{"formula": "WNb2S2Se4", "sg": "No. 156", "xc": "LDA", "ΔE_f [eV/atom]": -0.80}
{"formula": "ordered In0.4Ga0.4Al0.2Sb", "sg": "No. 160", "xc": "PBEsol", "ΔE_f [eV/atom]": -0.08}
{"formula": "RbLi2ScSb2", "sg": "P-3m1", "xc": "MACE-MPA-0 (machine-learned potential)", "ΔE_f [eV/atom]": -0.68}
{"formula": "manganese disilicide", "sg": "No. 123", "xc": "HSE06", "ΔE_f [eV/atom]": 0.13}
{"formula": "RbMg4PAs2", "sg": "No. 123", "xc": "optPBE-vdW", "ΔE_f [eV/atom]": -0.73}
{"formula": "WMoIrNi", "sg": "Pmmm", "xc": "r2SCAN+rVV10", "ΔE_f [eV/atom]": -0.12}
{"formula": "CaLaYZn", "sg": "I4/mmm", "xc": "PET-OMat-S (machine-learned potential)", "ΔE_f [eV/atom]": -0.11}
{"formula": "Na2Li2SrP2", "sg": "No. 166", "xc": "PET-MAD-S 1.6 (machine-learned potential)", "ΔE_f [eV/atom]": -0.84}
{"formula": "Zr3C2N", "sg": "P-3m1", "xc": "r2SCAN-L", "remark": "doubtful: it includes the strain energy of another functional's geometry", "ΔE_f [eV/atom]": -1.36}
{"formula": "Na2LiPO4", "sg": "No. 121", "xc": "MACE-MPA-0 (machine-learned potential)", "ΔE_f [eV/atom]": -2.32}
{"formula": "LaZrPd2", "sg": "No. 123", "xc": "BEEF-vdW", "ΔE_f [eV/atom]": -0.65}
{"formula": "Rb2AuF", "sg": "R-3m", "xc": "SevenNet-l3i5 (machine-learned potential)", "ΔE_f [eV/atom]": -1.43}